Calculated properties

rhombohedral Pt₂AuB in No. 166 by DFT (r2SCAN) => reflectance (450 nm) 46 %, reflectance (550 nm) 54 %, reflectance (633 nm) 57 %, reflectance (650 nm) 57 %
trigonal RhCu₂ in No. 164 by DFT (r2SCAN) => reflectance (450 nm) 63 %, reflectance (550 nm) 68 %, reflectance (633 nm) 70 %, reflectance (650 nm) 71 %
rhombohedral Ba₂Pd₆InB in No. 166 by DFT (r2SCAN) => reflectance (450 nm) 49 %, reflectance (550 nm) 54 %, reflectance (633 nm) 53 %, reflectance (650 nm) 51 %
tetragonal CaY₂Ag₃ in No. 123 by DFT (r2SCAN) => reflectance (450 nm) 37 %, reflectance (550 nm) 39 %, reflectance (633 nm) 56 %, reflectance (650 nm) 60 %
YCuSn in Pnma by DFT (r2SCAN) => reflectance (450 nm) 42 %, reflectance (550 nm) 47 %, reflectance (633 nm) 52 %, reflectance (650 nm) 53 %
tetragonal CaAu₂ZnGa in No. 119 by DFT (r2SCAN) => reflectance (450 nm) 70 %, reflectance (550 nm) 74 %, reflectance (633 nm) 77 %, reflectance (650 nm) 76 %
rhombohedral Ti₂AgN in No. 166 by DFT (r2SCAN) => reflectance (450 nm) 50 %, reflectance (550 nm) 49 %, reflectance (633 nm) 45 %, reflectance (650 nm) 45 %
monoclinic Cu₂Zn₆Al in No. 12 by DFT (r2SCAN) => reflectance (450 nm) 79 %, reflectance (550 nm) 83 %, reflectance (633 nm) 83 %, reflectance (650 nm) 83 %
Y2Ge in Cmcm by DFT (r2SCAN) => reflectance (450 nm) 48 %, reflectance (550 nm) 54 %, reflectance (633 nm) 46 %, reflectance (650 nm) 45 %
MgAg2 in Cmcm by DFT (r2SCAN) => reflectance (450 nm) 65 %, reflectance (550 nm) 79 %, reflectance (633 nm) 87 %, reflectance (650 nm) 88 %
cubic HfTiCoNi in No. 216 by DFT (r2SCAN) => reflectance (450 nm) 43 %, reflectance (550 nm) 45 %, reflectance (633 nm) 46 %, reflectance (650 nm) 47 %
cubic Zr₂FeCo in No. 225 by DFT (r2SCAN) => reflectance (450 nm) 51 %, reflectance (550 nm) 51 %, reflectance (633 nm) 53 %, reflectance (650 nm) 52 %
C15 KBi₂ by r²SCAN+rVV10 => reflectance (450 nm) 80 %, reflectance (550 nm) 88 %, reflectance (633 nm) 91 %, reflectance (650 nm) 92 %
tetragonal SrYPt₂ in No. 123 by DFT (r2SCAN) => reflectance (450 nm) 47 %, reflectance (550 nm) 52 %, reflectance (633 nm) 53 %, reflectance (650 nm) 54 %
orthorhombic CsTl₂Bi in No. 59 by r²SCAN+rVV10 => reflectance (450 nm) 52 %, reflectance (550 nm) 49 %, reflectance (633 nm) 45 %, reflectance (650 nm) 45 %
BaMg2In2 in P4/nmm by DFT (r2SCAN) => reflectance (450 nm) 54 %, reflectance (550 nm) 48 %, reflectance (633 nm) 51 %, reflectance (650 nm) 50 %